Calculated properties

r2SCAN+rVV10 with HSE06 band edges run on Ba5SnTe6 (C2/m), interstitial Te (remark: further charges may be stable) finished: ε(4+/2+) − Ev = 0.31 eV, Ec − ε(4+/2+) = 1.99 eV, ε(2+/+) − Ev = 0.60 eV, Ec − ε(2+/+) = 1.70 eV, ε(+/0) − Ev = 0.62 eV, Ec − ε(+/0) = 1.68 eV
r²SCAN run on GdCu (Pm-3m), (111) surface, ending in Gd over Cu finished: electron work function = 2.44 eV
r²SCAN run on antiperovskite Y3InC, V_{C}[0] defect, C-rich conditions finished: unrelaxed E_form = 1.97 eV
r²SCAN run on MnAl (manganese aluminum) (Pmma), (101) surface, top layer a half-occupied layer of Al, then a half-occupied layer of Al and Mn finished: surface energy σ = 1.81 J m-2
r2SCAN+rVV10 with HSE06 band edges run on Ag2CdSiSe3S (Cm), F_{S} defect (remark: further charges may be stable) finished: E_ZPL (hole capture, initial charge -1) = 0.86 eV, dFC (hole capture, initial charge state -1) = 0.26 eV, average phonon energy for hole capture in charge state -1 = 26 meV, classical energy barrier for hole capture by multiphonon emission at charge -1 = 0.35 eV, PL peak position for radiative hole capture by the -1 charge state = 0.60 eV, full width at half maximum of the emission band at 300 K for hole capture at charge -1 = 0.28 eV
r²SCAN run on Co3In2S2 (R-3m), (01-12) surface, ending in CoIn2 over S finished: electron work function = 4.34 eV
r²SCAN run on usovite (Ba2CaMgAl2F14), (310) surface, top layer a half-occupied layer of F, then 3 F, a half-occupied layer of F and 2 F, from the bulk band edges finished: ionization potential (IP) = 9.33 eV
r²SCAN run on W0.25Cr0.75B (I41/amd), random alloy finished: mixing energy = 17.0 meV/atom, symmetric Margules parameter W = 0.182 eV per shared site, net spin moment ms = 0.00 Bohr magnetons per atom, mass density = 8.94 g/cm^3, relative volume of mixing ΔV_mix/V_Vegard = 1.9 %